Simulation summary

Yb3PbC (Pm-3m)
functional: SevenNet-0 (machine-learned potential)
remark: doubtful: the cell is unstable against strain in DFT
G_Hill: 22.82 GPa
polycrystalline Young's modulus (Hill): 56.84 GPa
C11: 71.96 GPa
C12: 19.81 GPa
C44: 20.88 GPa
VRH Poisson's ratio: 0.245

LaY2RhPd2Al3 (Amm2), -1.5% uniaxial strain along [001]
functional: DFT (r2SCAN)
a: 4.163 Å
b-axis lattice constant: 12.29 Å
c lattice constant: 7.139 Å
crystallographic density D_x: 6.485 g/cc
average distance from each atom to its closest neighbor: 2.755 Å
minimum first-shell distance around La: 2.997 Å

Rb₃SeO₄F (No. 140), constrained to the K₃SeO₄F lattice
functional: DFT (PBEsol)
computed direct gap E_g,dir: 4.418 eV

Sr₂GeO₂S₂ (No. 12)
functional: DFT (PBEsol)
remark: doubtful
electron effective mass: 0.66 m₀

Pt2PdNiSi4 (Pm)
functional: DFT (LDA)
remark: doubtful: it includes the strain energy of another functional's geometry
ΔE_f: -0.65 eV/atom

CuSn₆Sb₂ (No. 189)
functional: DFT (PBEsol)
V/N: 25.2 Å³/atom

Nb₂NiBi (No. 11), -0.5% (010) biaxial strain
functional: hybrid DFT (HSE06)
mean density of states in a window of roughly ±0.2 eV centred on E_F: 0.509 states/eV per atom
E_strain: 0.204 meV/atom
average of the two in-plane principal stresses (tension taken as positive): -0.511 GPa

InSe (No. 12), -1% (100) biaxial strain
functional: TASK
electron effective mass: 0.27 m₀
experiment: unstrained InSe (phase not stated): electron mass = 0.143 m_e

4H-SiC (No. 186), shear strain of +3% between the [11̄00] and [112̄0] directions
functional: GFN1-xTB (tight binding)
direction-averaged hole mass m_h (harmonic mean): 1.033 m₀
E_strain: 4.341 meV/atom
shear component of the stress tensor: 4.104 GPa
experiment: unstrained SiC (4H, P63mc): hole mass = 1 m_e (300 K)

BaIrGa₂ (No. 166)
functional: SevenNet-0 (machine-learned potential)
lowest q = 0 optical phonon frequency ν_opt (minus sign if imaginary): 48.62 1/cm

AuAlSiSe₄ (No. 82)
functional: DFT (PBEsol)
lowest q = 0 optical phonon frequency ν_opt (minus sign if imaginary): 37.05 1/cm
⟨ε_∞⟩: 9.070
n_avg (long-wavelength limit, mean over directions): 3.012

Mg2SnHgSe4 (C2/m)
functional: PET-OMat-S+D3(BJ) (machine-learned potential)
bulk modulus K: 63 GPa

WNi₇ (No. 139)
functional: EAM (force field)
V/N: 11.3 Å³/atom

ordered In₀.₅Al₀.₅P₀.₅As₀.₅ (No. 156), uniaxially strained by -1.5% along [11̄00]
functional: PET-OMAD-S+D3(BJ) (machine-learned potential)
E_strain: 1.307 meV/atom
longitudinal stress in uniaxial tension (+) or compression (−): -1.188 GPa

Nb₂Mn₃Pd (No. 194)
functional: hybrid DFT (HSE06)
mean density of states in a window of roughly ±0.4 eV centred on E_F: 0.600 states/eV per atom

Sc₆Zn₄CdSi (No. 65)
functional: DFT (r2SCAN)
mean density of states in a window of roughly ±0.4 eV centred on E_F: 0.645 states/eV per atom
G_Hill: 45.84 GPa
polycrystalline Young's modulus (Hill): 116.2 GPa
VRH Poisson's ratio: 0.267
speed of sound (longitudinal, polycrystalline): 5.403 km s⁻¹
transverse sound velocity v_t of the polycrystalline aggregate: 3.047 km s⁻¹